First-principles data

Crystal & Symmetry & Functional & Result \\
\hline
Mn20Si12C & P2/m & DFT (r2SCAN) & NN Mn–C separation 2.02 angstrom; NN Mn–Si separation 2.40 angstrom; shortest Mn–Mn bond length 2.41 angstrom \\
Rh5Ti6Ge & Immm & DFT (r2SCAN) & NN Ti–Rh separation 2.68 angstrom; NN Ti–Ge separation 2.75 angstrom \\